Simulation summary

According to RPBE, In diffusion along the bcc Mo Σ3[1-10](112) STGB (remark: the same calculation in r2SCAN missed its lab check) has an energy of In in the substitutional position above its ground-state configuration there of 0.00 eV and an energy of substitutional In paired with an Mo-site vacancy, relative to the lowest-energy In state there of 1.93 eV.